Calculated properties

## ZrTiCu in I4mm
PBEsol+DMFT at 600 K with a fixed double counting results
magnetic ions' share of the states at the poorer edge of the gap by DMFT, taken as 0 if there is no gap or a wide band sets it: 0.00 %